DFT results

According to PET-OMAD-S (machine-learned potential), Ca4TeSeF4 in Cmmm (+3% biaxial strain in the (001) plane, other dimensions held) has a lowest zone-center optical phonon frequency (negative if imaginary) of -55.99 cm^-1. At the GGA-PBEsol level, SrC₂ (strontium carbide) in No. 12 shows a lowest zone-center optical phonon frequency (negative if imaginary) of 59.53 cm^-1, a one-third of the trace of the high-frequency dielectric tensor of 3.703 and a long-wavelength index of refraction (isotropic average) of 1.924. According to r²SCAN, Cs₂CaH₂F₂ in No. 139 (under an applied pressure of 2 GPa) has a lowest zone-center optical phonon frequency (negative if imaginary) of 55.66 cm^-1, a one-third of the trace of the high-frequency dielectric tensor of 2.738, a long-wavelength index of refraction (isotropic average) of 1.655 and a ne − no of -0.010. At the HSE level, AlSb (aluminum antimonide) in No. 194 shows a lowest zone-center optical phonon frequency (negative if imaginary) of 113.5 cm^-1. According to rVV10, LaIBr₂ in No. 36 (+2% axial strain along [100] at fixed cross-section) has a lowest zone-center optical phonon frequency (negative if imaginary) of 46.58 cm^-1. At the HISS level, Pd₃CuAg₂O₆ in No. 10 shows a lowest zone-center optical phonon frequency (negative if imaginary) of -99.20 cm^-1. According to HSE, SnSi₆C in No. 156 has a lowest zone-center optical phonon frequency (negative if imaginary) of 48.14 cm^-1. At the PET-OMAD-S (machine-learned potential) level, Lu₁₀PN in No. 10 shows a lowest zone-center optical phonon frequency (negative if imaginary) of 29.09 cm^-1. At the GGA-PBEsol level, Hg₃STe₂ in No. 44 (in the Cd₃STe₂ lattice) shows a lowest zone-center optical phonon frequency (negative if imaginary) of 17.95 cm^-1. At the HSE level, ordered BeSe₀.₂₅Te₀.₇₅ in No. 115 shows a lowest zone-center optical phonon frequency (negative if imaginary) of 80.37 cm^-1. At the r²SCAN level, Ta₂Nb₂Pt in No. 8 (uniaxial [010] strain of +1.2%) shows a lowest zone-center optical phonon frequency (negative if imaginary) of 97.94 cm^-1. At the r²SCAN level, TiCo₂Ge in No. 225 ((110)-plane biaxial strain: +2%) shows a lowest zone-center optical phonon frequency (negative if imaginary) of 190.7 cm^-1.